When Ba2SrAs2 [P-3m1] is calculated with HSE12, the electron effective mass m* is 0.40 m_e.
We ran HSE on Ga2MgSe2Te2 [No. 5] and found that its electron effective mass m* is 0.20 m_e.
We ran GGA-PBEsol on Ca4GeTe5 [No. 139] and found that its electron effective mass m* is 0.16 m_e.
When AsB5P3Sb [No. 160] is calculated with TASK, the electron effective mass m* is 0.31 m_e.